Simulation summary

orthorhombic SrPtAs2 (space group Cmcm); DFT-r2SCAN; incompressibility: 85 GPa
monoclinic Sr2YPdO6 (space group P21/c); DFT-r2SCAN; incompressibility: 143 GPa
orthorhombic Hf2Ti3In3 (space group Immm); DFT-r2SCAN; incompressibility: 102 GPa
trigonal ZrCu2P2 (space group P-3m1); DFT-r2SCAN; incompressibility: 138 GPa
orthorhombic CaAuGa2 (space group Cmcm); DFT-r2SCAN; incompressibility: 76 GPa
tetragonal Ca2Co4Ge3P (space group P4mm); DFT-r2SCAN; incompressibility: 102 GPa
tetragonal ScNi4In8 (space group I4/mmm); DFT-r2SCAN; incompressibility: 99 GPa
C7H6AgNO2 (space group Pna21); r2SCAN+rVV10; incompressibility: 17 GPa
tetragonal Na2CaV4O12 (space group P4/nbm); DFT-r2SCAN; incompressibility: 49 GPa
monoclinic TiV5C4 (space group C2/m); DFT-r2SCAN; incompressibility: 232 GPa
hexagonal Mg3CoPd2In3 (space group P-62m); DFT-r2SCAN; incompressibility: 81 GPa
monoclinic Ba2ZnGe (space group P21/m); DFT-r2SCAN; incompressibility: 23 GPa
rhombohedral Mg3Pd4Sb (space group R-3m); DFT-r2SCAN; incompressibility: 112 GPa
monoclinic Sc2W2C3 (space group C2/m); DFT-r2SCAN; incompressibility: 177 GPa
orthorhombic CaTi2O5 (space group Pmmn); DFT-r2SCAN; incompressibility: 72 GPa
pyrochlore Y2Hf2O7 (space group Fd-3m); DFT-r2SCAN; incompressibility: 182 GPa
tetragonal Pt4Cu5 (space group I4/mmm); DFT-r2SCAN; incompressibility: 210 GPa
TiTaZn2 (space group P4/mmm); DFT-r2SCAN; incompressibility: 142 GPa
rhombohedral LaYPS (space group R3m); DFT-r2SCAN; incompressibility: 85 GPa
Hf3Ru4Al (space group R-3m); DFT-r2SCAN; incompressibility: 213 GPa
orthorhombic Hf5Rh2In4 (space group Pbam); DFT-r2SCAN; incompressibility: 125 GPa
tetragonal Hf3Pt12Ga (space group P4/mmm); DFT-r2SCAN; incompressibility: 245 GPa
Y2GaSi3 (space group Imm2); DFT-r2SCAN; incompressibility: 90 GPa
Co5Rh (space group C2/m); DFT-r2SCAN; incompressibility: 210 GPa